Computed values

HSE06 at r2SCAN's lattice predicts that boron on the nitrogen site in zinc-blende boron nitride (trigonal C_3v center, charge q = +4) has a mean distance from B to 3 N neighbours (for the defect's B) of 1.570 Å.